First-principles data

When the reaction N-H* + HfCl4 → N-HfCl3* + HCl on (101)-oriented α-cristobalite SiO2 capped with 4.9 NH2 per nm² of surface (surface cell area 1.63 nm², p = 10 Pa) is calculated with transition-state theory on HSE06-D3(BJ)//r²SCAN+rVV10 (remark: not checked against measurements; the slab has a lower form; the surface is metastable, as it has a lower form), the Arrhenius activation energy of desorption of the gaseous product (250 °C) is 0.24 eV and the log10 of the rate constant of desorption of the gaseous product in s⁻¹ (250 °C) is 12.9.